Within r²SCAN with semicore states, an O atom (bonded to 1 Ga and 3 Zn at 1.88 to 2.11 Å) in amorphous In-Ga-Zn oxide (In:Ga:Zn = 2:1:1) (defect-free, quenched sample 7) (remark: such values missed their lab check; a learned potential made the glass) is found to have a quadrupole coupling C_Q of ¹⁷O of 2.82 MHz.
gaseous SnH3(NCO) (name: trihydrido(isocyanato)tin) was studied in binary-encounter-Bethe (BEB) theory on Hartree-Fock orbitals with an ωB97M-V threshold (remark: not checked against measurements), where its total electron-impact ionization cross section at 12 eV equals 0.156 Å², its total electron-impact ionization cross section at 15 eV equals 0.966 Å², its total electron-impact ionization cross section at 20 eV equals 2.78 Å², its total electron-impact ionization cross section at 30 eV equals 5.70 Å², its total electron-impact ionization cross section at 50 eV equals 8.08 Å² and its total electron-impact ionization cross section at 70 eV equals 8.64 Å².
the gas-phase ion-pair formation e⁻ + W(CO)4(CNMe) → W(CO)4⁺ + CNMe⁻ (as loosely held pieces) + e⁻ (CNMe: methyl isocyanide) was studied in r²SCAN-D4//ωB97X-D3(BJ) (remark: not checked against measurements), where its thermochemical threshold energy at 0 K equals 10.74 eV.
Within rev-vdW-DF2, the reaction 3/2 [RhCl(CO)2]2(g) + 11/2 SiH3N(CH3)2(g) → Rh3Si4(s) + 11/2 CH3NCH2(g) + 3/2 SiCl2(g) + 6 CO(g) + 11 H2(g) (remark: this method missed its lab check, putting depositions too far uphill) is found to have an electronic reaction energy of 7.01 eV, a reaction free energy with each gas at 1 bar (200 °C) of -5.12 eV, a reaction free energy with each gas at 1 bar (300 °C) of -7.28 eV and a reaction free energy with each gas at 1 bar (400 °C) of -9.46 eV.
Within r²SCAN-D4/SMD//B3LYP-D4, the aqueous reaction C8H24O4Si4 (SMILES C[Si]1(C)O[Si](C)(C)O[Si](C)(C)O[Si](C)(C)O1) + H2O → Si(OH)(CH3)2(OSi(CH3)2(OSi(CH3)2(OSi(OH)(CH3)2))) (undissociated molecules at 1 mol/L in pure water, no explicit solvent) (remark: checked against only a few measurements) is found to have a Gibbs energy of reaction at 25 °C of 27.6 kJ/mol.
the gas-phase ion-pair formation e⁻ + Mo(tBu)Cl5 → Mo(tBu)Cl4⁺ (as loosely held pieces) + Cl⁻ + e⁻ was studied in ωB97M-V//ωB97X-D3(BJ) (remark: not checked against measurements; far from the other functionals; the neutral has a lower form), where its thermochemical threshold energy at 0 K equals 4.42 eV.
Within DD-PBE0 on HSE06 geometries, interstitial Nb in diamond cubic Si [Fd-3m] (charge 0, spin 1/2, about C3v symmetry, nucleus: Si with 4 Si at 2.33 to 2.35 Å, 4.53 Å from the atom with the most spin, mean of 3 alike) (remark: sensitive to the k-mesh) is found to have a net spin on the atom (in its Voronoi cell) of 0.005 electrons.
gaseous Mo(CO)2⁻ (doublet, anion of: dicarbonylmolybdenum) was studied in ωB97X-D3(BJ), where its Mo-C distance (center to ligand) equals 1.862 Å and its C-Mo-C angle equals 83 degrees.
Within PBE0-D3(BJ)/SMD//B3LYP-D4 with no outer waters, the aqueous conversion of [Pb(C4H4O6)(H2O)] (distorted seesaw, singlet, ligand bound by 1 alcohol OH and 2 carboxyl O, protonated at alcohol O and coordinated alcohol O) to [Pb(C4H4O6)(H2O)2] (square pyramidal, singlet, ligand bound by 1 alcohol OH and 2 carboxyl O, protonated at alcohol O and coordinated alcohol O) (balanced by liquid water; ligand, in any protonation state: L-tartrate) (remark: not checked against measurements) is found to have a standard Gibbs energy change at 25 °C of 12.6 kJ/mol.
the surface reaction SiBrCl3(a) → SiBrCl2(a) + Cl(a) on the Si termination of TiSi(210) (unit cell axes b < c < a) was studied in harmonic transition-state theory on rev-vdW-DF2 (remark: this method missed its lab check on barriers), where its log10 of the forward rate constant in s⁻¹ (200 °C) equals 8.2, its log10 of the forward rate constant in s⁻¹ (300 °C) equals 8.9, its log10 of the forward rate constant in s⁻¹ (400 °C) equals 9.4, its log10 of the backward rate constant in s⁻¹ (300 °C, per site at unit coverages) equals -7.2 and its log10 of the reaction probability per collision from the gas (300 °C) equals -2.2.
Within r²SCAN+rVV10, a C atom (in C12H34HfN4; bonded to 2 H, N and C; one of 4 alike) of reacted Hf(NEtMe)4 (turned into C12H34HfN4 (with H2 from the slab, on O)) on α-cristobalite SiO2(101) with 4.9 single silanols per nm² (coverage 0.61 per nm²) (remark: other products may be lower) is found to have a shortest bond length C-H of 1.09 Å, a longest bond length C-H of 1.10 Å, a bond length C-N of 1.49 Å, a bond length C-C of 1.51 Å and a height above the adsorbate-free surface's top heavy atom of 2.0 Å.
Within CCSD(T)//ωB97X-D3(BJ), gaseous AsHBr (name: bromohydridoarsenic) (remark: not checked against measurements) is found to have a vertical ionization energy of 8.77 eV, an adiabatic ionization energy of 8.72 eV, a vertical electron affinity of 1.48 eV, an adiabatic electron affinity of 1.64 eV and an anion vertical detachment energy of 1.69 eV.
Within r²SCAN, HfO2:Ce (Pca2₁, Ce on 6.25% of cation sites) (zero external stress, single Hf30Ce2O64 SQS cell, concerted ferroelectric switching by O migration across the cation layers via Pbcm) (remark: the same calculation in r2SCAN+rVV10 missed its lab check; real films switch at far lower fields) is found to have an intrinsic coercive field from the path's steepest slope (forward) of 18.2 MV/cm and an intrinsic coercive field from the path's steepest slope (backward) of 18.1 MV/cm.
An O atom (bonded to 1 In, 1 Ga and 1 Zn; 3.90 Å from the defect) at an O vacancy holding one H (charge -1; as H on metal; the missing O was bonded to 2 In, 1 Ga and 1 Zn; nearest metals Ga at 1.7 Å, Zn at 2.6 Å, In at 2.6 Å, In at 3.0 Å and Zn at 3.4 Å) in a-InGaZnO4 at a low density of 4.75 g/cm³ was studied in HSE06 on r²SCAN geometries (remark: such values missed their lab check; a learned potential made the glass; it may ionize in a larger cell; metals trap two of the electrons, and in HSE06 such forms are almost never as stable as charge +1; includes a lasting rearrangement of the glass; the sign means little, as η is near 1), where its quadrupole coupling C_Q of ¹⁷O equals -3.95 MHz.
the isolated neutral Cs–Hf diatomic system (lowest-energy state found, with respect to the isolated atoms) was studied in scalar-relativistic Hartree-Fock (remark: not checked against measurements), where its interaction energy (0.9 Å apart) equals 491.7 eV, its interaction energy (1 Å apart) equals 321.4 eV and its interaction energy (1.1 Å apart) equals 215.0 eV.
O_i in monoclinic hafnium dioxide [P2_1/c] (net spin moment: 0 μB for charge +2, 1 μB for charge +1) was studied in r²SCAN (remark: one charge would lose its carrier to a band; the host also self-traps holes; such barriers missed their lab check, and real ones can be far lower), where its classical capture barrier from the configuration-coordinate curves (hole capture at charge +1) equals 0.37 eV.
surface-bound Rh(c-CH2CH2CHCHCH2CHCHCH) on Rh (211) was studied in optB88-vdW//rev-vdW-DF2 (remark: the same calculation in rev-vdW-DF2 missed its lab check), where its formation energy (against Rh(s), CH4(g) and H2(g)) equals 6.04 eV.
Within LC-ωPBE-D3(BJ)/SMD//B3LYP-D4, Si–O bond cleavage in Si(OH)3-OGe(OH)3 (a cluster model of SiGe oxide) by H3PO4 in aqueous solution (extra explicit waters: 3, etchant: 1 M, mechanism: associative) (remark: this method missed its lab check; the change with temperature is unreliable) is found to have a log10 of the Eyring rate per bond in s⁻¹ (80 °C, 1 mol/L of etchant) of 1.4 and a log10 of the Eyring rate per bond in s⁻¹ (160 °C, 1 mol/L of etchant) of 1.1.
Within HSE06 on r²SCAN geometries, an In atom (neighbours O at 2.06, 2.07, 2.07 and 2.07 Å; nearest metal Zn at 3.12 Å; 2.58 Å from the defect) at an O vacancy (charge +1; the missing O was bonded to 2 In and 1 Ga; nearest metals In at 2.1 Å, Ga at 2.5 Å, In at 2.6 Å, Zn at 3.1 Å and In at 4.0 Å) in amorphous indium gallium zinc oxide with an atomic ratio of In:Ga:Zn = 1:1:2 (remark: a learned potential made the glass; this form is never the stable one in HSE06) is found to have a net s spin on the atom (in its PAW sphere) of 0.007 electrons, a net p spin on the atom (in its PAW sphere) of 0.007 electrons and a net d spin on the atom (in its PAW sphere) of 0.007 electrons.
Within RPBE ΔSCF on r²SCAN+rVV10 geometries, a surface Ti atom (bonded to 5 N, and to O of the adsorbate; 0.1 Å below the adsorbate-free surface's top heavy atom) beside intact adsorbed iPrOH on bare TiN(100) (coverage 0.86 per nm²) (remark: its lab check passed, but had no case like this; its calibration, in a metal, may not carry over) is found to have a core-level Ti 2p3/2 binding energy (from the Fermi level, calibrated to one measured line) of 454.89 eV.
S_Si at the NiSi2(111)/3C-SiC(111) coincidence interface with Si termination on both sides (interfacial solute density of one atom per 1.13 nm², 9:13 surface cells in coincidence at 13.9°, SiC side strained by 2.9% and 2.9%) was studied in RPBE (remark: not checked against measurements; an idealized interface, with no sites tried inside the SiC), where its segregation energy from a substitutional site in bulk NiSi2 (negative if bound) (most stable site) equals -1.04 eV.
Within PBEsol, F_i migration in quartz-type germanium oxide (path: the lowest for long-range travel along one line, charge -1) (remark: a rival form or path lies close; not checked against measurements) is found to have a lowest principal value of the saddle's elastic dipole less the ground state's orientation average (positive if it expands the crystal) of -3.3 eV, a middle principal value of the saddle's elastic dipole less the ground state's orientation average (positive if it expands the crystal) of -3.3 eV and a highest principal value of the saddle's elastic dipole less the ground state's orientation average (positive if it expands the crystal) of 0.1 eV.
nitrogen vacancy near the interface of (0001)-oriented GaN with Al2O3 (4.1 Å into the GaN from interface 1, the Ga face, (0001), of GaN against Al2O3, total charge +1, reaction: the N vacancy + H2 → 2 H on its cations) was studied in HISS + transition-state theory with a kT/h prefactor (remark: one path at one site in one model; the H2 is bound to the site; not checked against measurements), where its log10 of the zero-point-corrected reverse rate per second (at 125 °C) equals -14.6 and its log10 of the zero-point-corrected reverse rate per second (at 400 °C) equals -3.1.
Within r²SCAN, Bi_Sn in rutile stannic oxide (charge state -1) (remark: such values missed their lab check, which had only other elements) is found to have an initial-state Sn 3d binding-energy shift from the perfect crystal (mean over 2 atoms 3.3 Å from the defect's centre) of -0.54 eV and an initial-state Sn 3d binding-energy shift from the perfect crystal (mean over 3 atoms 3.8 Å from the defect's centre) of -0.35 eV.